compound & space group & method & m$_{e}$* [mₑ] \\
\hline
monoclinic PtZnNa$_{2}$O$_{4}$ & P2/m & r²SCAN & 0.95 \\